Calculated properties

Crystal, Space group, Method, Result
AlCd2Ca3, #123, LDA (VWN), density of states within about 0.4 eV of the Fermi level 0.603 states/eV per atom
NbTaVC3, #5, PBEsol, density of states within about 0.4 eV of the Fermi level 0.459 states/eV per atom
PbSnFe2, #44, PBEsol, density of states within about 0.4 eV of the Fermi level 0.858 states/eV per atom; spin polarisation near the Fermi level -26.52 %; shear modulus (Hill average) 50.82 GPa; Young's modulus (Hill average) 128.9 GPa; highest zone-centre vibration of the computed cell 247.6 cm⁻¹; largest spin moment on one atom 2.120 μB
HfMgP2, #166, PBEsol, density of states within about 0.4 eV of the Fermi level 0.185 states/eV per atom; highest zone-centre vibration of the computed cell 336.3 cm⁻¹